DFT results

Task: estimate the HSE06 on r2SCAN+rVV10 geometries result for non-polar orthorhombic (Pbcn) HfO2 with S on 3.12% of the anion sites (unstrained Hf32O62S2 supercell) (remark: not checked against measurements).
Answer: E_HOMO − E_HOMO(polar Pca2_1 phase), anion-aligned -0.42 eV and conduction band edge relative to that of the polar Pca21 phase, with levels aligned at the anions 0.18 eV

Q: What does HSE06 on r2SCAN+rVV10 geometries give for monoclinic (P21/c) ZrO2 with La on 3.12% of the cation sites, Sc on 3.12% of the cation sites and compensating vacancies on 1.56% of the O sites (stress-free, one quasi-random Zr30LaScO63 cell) (remark: not checked against measurements)?
A: The E_HOMO − E_HOMO(polar Pca2_1 phase), anion-aligned is 0.01 eV and the conduction band edge relative to that of the polar Pca21 phase, with levels aligned at the anions is 0.06 eV.

Q: What does HSE06 on r2SCAN+rVV10 geometries give for P21/c monoclinic ZrO2 with cation-site Al (6.25%) and anion-site H (3.12%) (fully relaxed Zr30Al2O62H2 supercell, one special quasi-random structure) (remark: not checked against measurements)?
A: The E_HOMO − E_HOMO(polar Pca2_1 phase), anion-aligned is 0.32 eV and the conduction band edge relative to that of the polar Pca21 phase, with levels aligned at the anions is -0.04 eV.

Q: What does HSE06 on r2SCAN+rVV10 geometries give for antipolar orthorhombic (Pbca) Hf0.5Zr0.5O2 with Y on 12.5% of the cation sites and Mo on 6.25% of the cation sites (stress-free, one quasi-random Hf13Zr13Y4Mo2O64 cell) (remark: not checked against measurements)?
A: The E_HOMO − E_HOMO(polar Pca2_1 phase), anion-aligned is -0.07 eV and the conduction band edge relative to that of the polar Pca21 phase, with levels aligned at the anions is -0.08 eV.

Task: estimate the HSE06 on r2SCAN+rVV10 geometries result for the tetragonal polymorph of HfO2 (P42/nmc) with 9.38% of its cation sites taken by Sc and 9.38% by P (fully relaxed Hf26Sc3P3O64 supercell, one special quasi-random structure) (remark: not checked against measurements; the tetragonal cell is distorted, and is tetragonal only on average).
Answer: E_HOMO − E_HOMO(polar Pca2_1 phase), anion-aligned -0.46 eV and conduction band edge relative to that of the polar Pca21 phase, with levels aligned at the anions 0.03 eV

Q: What does HSE06 on r2SCAN+rVV10 geometries give for tetragonal (P42/nmc) ZrO2 with Sc on 3.12% of the cation sites and H on 1.56% of the anion sites (stress-free, one quasi-random Zr31ScO63H cell) (remark: not checked against measurements)?
A: The E_HOMO − E_HOMO(polar Pca2_1 phase), anion-aligned is 0.11 eV and the conduction band edge relative to that of the polar Pca21 phase, with levels aligned at the anions is 0.04 eV.

Task: estimate the HSE06 on r2SCAN+rVV10 geometries result for cation-anion co-doped Hf0.5Zr0.5O2 (Y on 12.5% of metal sites, F on 6.25% of anion sites) in the antipolar orthorhombic Pbca phase (fully relaxed Hf14Zr14Y4O60F4 supercell, one special quasi-random structure) (remark: not checked against measurements).
Answer: E_HOMO − E_HOMO(polar Pca2_1 phase), anion-aligned -0.11 eV and conduction band edge relative to that of the polar Pca21 phase, with levels aligned at the anions -0.16 eV

Q: What does HSE06 on r2SCAN+rVV10 geometries give for antipolar orthorhombic (Pbca) ZrO2 with Sr on 3.12% of the cation sites and Mo on 3.12% of the cation sites (stress-free, one quasi-random Zr30SrMoO64 cell) (remark: not checked against measurements)?
A: The E_HOMO − E_HOMO(polar Pca2_1 phase), anion-aligned is -0.04 eV and the conduction band edge relative to that of the polar Pca21 phase, with levels aligned at the anions is -0.06 eV.

Task: estimate the HSE06 on r2SCAN+rVV10 geometries result for tetragonal (P42/nmc) HfO2 with Li on 6.25% of the cation sites and compensating vacancies on 4.69% of the O sites (stress-free, one quasi-random Hf30Li2O61 cell) (remark: not checked against measurements; the tetragonal cell is distorted, and is tetragonal only on average).
Answer: E_HOMO − E_HOMO(polar Pca2_1 phase), anion-aligned 0.04 eV and conduction band edge relative to that of the polar Pca21 phase, with levels aligned at the anions 0.23 eV

Task: estimate the HSE06 on r2SCAN+rVV10 geometries result for antipolar orthorhombic (Pbca) Hf0.5Zr0.5O2 with Y on 9.38% of the cation sites and V on 9.38% of the cation sites (stress-free, one quasi-random Hf13Zr13Y3V3O64 cell) (remark: not checked against measurements; the polar phase is strongly distorted).
Answer: E_HOMO − E_HOMO(polar Pca2_1 phase), anion-aligned 0.02 eV and conduction band edge relative to that of the polar Pca21 phase, with levels aligned at the anions -0.44 eV

Task: estimate the HSE06 on r2SCAN+rVV10 geometries result for the tetragonal polymorph of ZrO2 (P42/nmc) with 3.12% of its cation sites taken by Ge and 3.12% by Ti (fully relaxed Zr30GeTiO64 supercell, one special quasi-random structure) (remark: not checked against measurements).
Answer: E_HOMO − E_HOMO(polar Pca2_1 phase), anion-aligned -0.11 eV and conduction band edge relative to that of the polar Pca21 phase, with levels aligned at the anions 0.26 eV